Computed values

Calculations on zirconium lead carbide (Zr2PbC) (P6_3/mmc) with DFT (PBEsol) yield a modulus of rigidity of 78 GPa and a tensile modulus of 194 GPa. With HSE06+D3, we obtain for B1 O6 Sc3 (Pnma) a calculated E_g^dir of 6.39 eV, a mass per unit volume of 3.79 g/cm³ and an E_hull (compound itself excluded from the hull) of 26 meV atom⁻¹. Calculations on BaSr3Bi2O (I4mm) with derived from a search for surface states (r²SCAN) (remark: a learned potential puts a cut that couldn't be used 0.17 J/m² lower) yield a bulk bandgap retention at the surface with a semilocal functional of 96 %. With RPBE, we obtain for the (211) surface of Co2B (I4/mcm) a RPBE E_ads(H2O, molecular) of -0.29 eV. With r2SCAN meta-GGA, we obtain for the (1 3 1) surface plane of zirconium molybdenum nitride (Zr5MoN6) (C2/m) a surface formation energy of 1.46 J/m². Calculations on cubic perovskite LiEuH3 with r2SCAN meta-GGA yield a maximum on-site magnetic moment of 6.76 μ_B, a saturation magnetisation μ_0M_s of 1.58 T, a magnitude of the spin polarization at the Fermi level of 100 % and a FM stabilisation energy against the most favourable competing order of 26 meV per magnetic atom. With r2SCAN meta-GGA, we obtain for a copper interstitial in perovskite SrBiO3 a partial atomic volume of a single added Cu atom of 21.7 Å^3. With r2SCAN meta-GGA, we obtain for europium copper oxide (EuCu2O4) (I4_1/a) an elongation of the equilibrium morphology of 1.24, a Wulff shape flatness of 1, a Wulff-averaged surface energy of 1.245 J/m², an E_f of a 5 nm nanoparticle of -1.531 eV per atom and an ECS sphericity of 0.91. Calculations on the (1 0 3) surface plane of lanthanum tantalum nitride (La3Ta2N6) (I4/mmm) with r2SCAN meta-GGA yield an E_vac − E_F of 2.86 eV. Calculations on lanthanum osmium silicide (La16OsSi11) (P-4) (spin-unpolarized) with r2SCAN meta-GGA yield an enthalpy of formation of -0.69 eV per atom. Calculations on strontium gallium nitride (Sr3Ga3N5) (P-1) with r2SCAN meta-GGA yield a Wulff-averaged surface energy of 0.996 J/m², an area fraction of the dominant facet family in the Wulff shape of 17 %, a Wulff shape flatness of 1.22, an elongation of the equilibrium morphology of 1.19, an ECS sphericity of 0.91 and an E_f of a 5 nm nanoparticle of -0.642 eV per atom. With r2SCAN meta-GGA, we obtain for the Ag2 Hg1 S2 Se2 Si1 (0 0 1) surface (C2) a surface formation energy of 0.29 J/m². With r2SCAN meta-GGA, we obtain for intermetallic Y2MgRh2 (Immm) a specific surface energy of the easiest face in its most favourable termination of 0.94 J/m² and a Φ (lowest-energy face, lowest-energy termination) of 3.40 eV. Calculations on intermetallic HfRhBi (F-43m) with r2SCAN meta-GGA yield an enthalpy of formation of -0.74 eV per atom. With r2SCAN meta-GGA, we obtain for a neutral oxygen vacancy in Al1 B6 Bi1 O18 Sr6 (R-3) a change in net magnetic moment per vacancy of 0.00 μ_B. Calculations on Au8VO4(AsO4)7 (C2) with r2SCAN meta-GGA yield a magnetization M of 0.00 μB per atom. With r2SCAN meta-GGA, we obtain for SrGeO4H2 (I-42d) a magnetization M of 0.00 μB per atom. With DD-r²SCANH with spin-orbit coupling, we obtain for potassium tin selenide (K2Sn2Se5) (C2/c) a calculated VBM–CBM gap of 2.05 eV. Calculations on gallium aluminum oxide (Ga2Al4O9) (C2/m) with DFT (PBEsol) yield an enthalpy of formation of -2.69 eV per atom. Calculations on La3CoGe3 (C2/m) with r2SCAN meta-GGA yield an enthalpy of formation of -0.76 eV per atom. Calculations on indium antimonate (P2/c) with HSE06 hybrid DFT yield a calculated VBM–CBM gap of 2.91 eV. Calculations on rubidium beryllium bromide (RbBeBr3) (C2/m) with r²SCAN+rVV10 yield a bulk modulus of 16 GPa. With r2SCAN meta-GGA, we obtain for the trititanium pentaoxide (0 0 1) surface (C2/m) a surface formation energy of 0.89 J/m². Calculations on lithium scandium sulfide (Li3Sc5S8) (R-3m) with r²SCAN+rVV10 yield a mass per unit volume of 2.99 g/cm³, an E_hull (compound itself excluded from the hull) of -5 meV atom⁻¹, a cohesive energy (E_coh) of 5.25 eV per atom and a DOS(E_F) of 0.25 per eV per atom.